DFT results

At the PBE level, a TiCoCuAl(110) slab [P4mm] (7.9-Å-thick slab) shows a WF of 4.23 eV.
At the HSE06@PBE level, LiCaP [P6̄2m] shows a calculated E_gap of 2.32 eV.
According to MS2, Ag₉GaSn₂ [P3̄m1] (remark: doubtful: it includes the strain energy of another functional's geometry) has an E_mix (ref. Ag₃Ga and Ag₃Sn, both Pm3̄m) of 11.44 meV/atom.
At the HSE06@PBE level, a K₂PtH₄(100) slab [I4/mmm] (5.7-Å-thick slab) shows an EA of 1.49 eV.
According to PBE+D3(BJ), I_{Se} in In₂SeS [P6̄m2] (1/8 substitution) (remark: doubtful: the moment doesn't fit the electron count, so bands are partly filled on this k-mesh) has a net μ_spin per cell of 0.776 μ_B and a largest single-site spin moment (m_max) of 0.061 μ_B.
According to r2SCAN0, Ag substituting for Cd in wurtzite CdO [P63mc] (under -1% of biaxial strain in the (0001) plane, 5.56% Ag) has a net μ_spin per cell of 3 μ_B and a largest single-site spin moment (m_max) of 0.454 μ_B.
According to PBEsol, Na14Mn2O9 [P-3] has a largest single-site spin moment (m_max) of 4.080 μ_B.
At the HSE06@PBE level, InGaAl₂O₆ [Cm] shows a calculated E_gap of 4.38 eV.